Simulation summary

Task: estimate the PBEsol result for a (0001)-oriented film of Pt2Cu (about 13 Å thick).
Answer: work function φ 5.8 eV